DFT results

1. Sc6SiBi2 (P-62m): r2SCAN meta-GGA nearest-neighbour bond length d(Sc–Si) 2.74 angstrom, nearest-neighbour bond length d(Sc–Bi) 2.99 angstrom